First-principles data

| Crystal | Symmetry | Method | Result |
|---|---|---|---|
| Sc2Nb3Mn9Al | No. 74 | DFT (PBEsol) | volume 13.2 Å³ per atom |
| MnFe3In3GaO12 | No. 15 | r²SCAN+U | largest atomic moment 3.94 μB; magnetisation 0.05 T; lead of parallel spins over the best other order -65 meV per magnetic atom |
| CuMoF5 | C2/c | r²SCAN+U | bulk modulus 49 GPa |
| Mn2GaGe | I4mm | r2SCAN meta-GGA | volume 15.7 Å³ per atom |
| Mg4VO5 | No. 87 | r²SCAN+U | net magnetic moment 0.00 μB per atom |
| CuCoSe2 (001) | No. 111 | r2SCAN meta-GGA | surface energy 0.54 J/m² |
| Heusler Rh2MnGe | Fm-3m | r2SCAN meta-GGA | calculated band gap 0.00 eV |
| Pd2CdPb | No. 225 | r²SCAN+rVV10 | density 12.17 g/cm³; energy above competing phases 56 meV/atom; cohesive energy 3.66 eV/atom; states at Fermi level 0.31 per eV per atom |